DFT results

| formula | symmetry | method | result |
|---|---|---|---|
| LaCsSeTe | R3m, no. 160 | WC | hole mass (harmonic mean over directions) 0.570 m_e |
| Cs3K3BrCl2I3 | Cm | DFT-PBEsol | static dielectric constant 5.9 |
| CdInCsBr6 | P312, no. 149 | DFT-r2SCAN | formation energy -1.40 eV per atom |
| SrMgAg | I4/mmm | DFT-r2SCAN | resistivity at 300 K 15.2 μΩ cm |
| Be4S3O | P-43m, no. 215 | N12-SX | calculated band gap 3.67 eV |
| ordered Ge0.625Si0.375 | R3m, no. 160 | rev-vdW-DF2 | calculated smallest direct gap 0.620 eV |
| AuPN2 | I-42d | DFT-PBEsol | mean electron effective mass 0.45 electron masses |
| Ca2LiPSe | P4/mmm, no. 123 | DFT (LDA) | mean electron effective mass 0.16 electron masses |